DFT results

With PBE, we obtain for ZrAg2BaTe4 (Cmm2, orthorhombic) a lattice constant a of 8.818 Å, a lattice constant b of 10.61 Å, a lattice constant c of 6.083 Å, a density of 5.569 g/cm³, a mean distance to the nearest neighbour of 2.847 Å and a shortest distance from Zr to its first shell of neighbours of 2.731 Å.